{"formula": "ordered InAs0.5P0.5", "sg": "P-4m2", "case": "C dopant on a P site (C_P) (site 1 of 2), 1/6 substitution", "xc": "PET-OMAD-S+D3(BJ) (machine-learned potential)", "substitutional energy [eV]": 3.09}
{"formula": "C1 N1 Ti4", "sg": "Cmmm", "case": "Mo dopant on a Ti site (Mo_Ti) (next to 2 C and 1 N), 1/16 substitution", "xc": "PET-OMAD-S (machine-learned potential)", "substitutional energy [eV]": 0.61}